| compound | space group | system | theory | remark | surface energy per unit area [J/m²] |
|---|---|---|---|---|---|
| orthorhombic Ag₄Al₃ (100) | No. 71 | 6.1 Å film | PBEsol | - | 1.18 |
| Ti4GaC2Se | P-6m2 | (11-20) surface, 6.3 Å film | PBEsol | - | 2.31 |
| tetragonal MgY₅Sc₄ (110) | No. 123 | 9.7 Å film | r2SCAN | doubtful: it includes the strain energy of another functional's geometry | 1.09 |
| BaPb2F5I | P4/nmm | (100) surface, 12.0 Å film | PET-OMat-S+D3(BJ) (machine-learned potential) | - | 0.59 |
| orthorhombic Ti₂PtAl₃ (010) | No. 65 | 12.0 Å film | rMS-RPBEl | doubtful: it includes the strain energy of another functional's geometry | 1.88 |
| Sc2AuGa3 | P3m1 | (11-20) surface, 6.5 Å film | PET-OMAD-S (machine-learned potential) | - | 1.38 |
| hexagonal CaZnSn (10-10) | No. 186 | 4.0 Å film | PBEsol | - | 1.00 |
| Ti2W2CN | I-4m2 | (100) surface, 8.4 Å film | PBEsol | - | 2.38 |
| tetragonal ordered Mg₀.₈Zn₀.₂Rh (110) | No. 123 | 8.7 Å film | r2SCAN+SOC | doubtful: it includes the strain energy of another functional's geometry | 1.70 |
| Hf3Au2CuAl3 | P-62m | (10-10) surface, 11.6 Å film | HISS | doubtful: it includes the strain energy of another functional's geometry | 2.17 |
| CsMgInAs2 | C2/m | (010) surface, 4.4 Å film | r2SCAN | - | 0.43 |
| tetragonal Hf₂CuGa₂ (100) | No. 127 | 6.3 Å film | LDA | doubtful: it includes the strain energy of another functional's geometry | 2.30 |